First-principles data

crystal; method; remark; result
cubic RbH (110) on a cubic InP (110) substrate, fit 2; r²SCAN+rVV10; -; "interface separation energy 1.12 J/m2; minimum distance across the interface d_min 1.88 Å; dipole potential step across the interface -3.32 eV"
body-centered cubic Nb (100) on a tetragonal MgF2 (100) substrate, fit 3; r²SCAN+rVV10; this method failed a lab check: work of separation; interface separation energy 0.742 J/m2